Calculated properties

Crystal; Case; Method; Remark; Initial-state In 1s binding-energy shift (relative to its element's mean in the defect-free film) [eV]; Initial-state In 1s binding-energy shift (relative to the same atom without the defect) [eV]
a-InGaZnO4 (cooling rate 3 K/ps); "In atom (bonded to 6 O; 2.63 Å from the defect) at interstitial H (charge -1; as a hydroxyl; nearest metals Zn at 2.3 Å, Zn at 2.5 Å, In at 2.6 Å, In at 2.6 Å and Ga at 3.0 Å)"; r²SCAN; "not checked against measurements; a learned potential made the glass; it may ionize in a larger cell; metals trap two of the electrons, and in HSE06 such forms are almost never as stable as charge +1; without the cell's charged background, about 0.2 eV higher per unit of positive charge; with the core hole its sign may differ"; 0.36; 0.20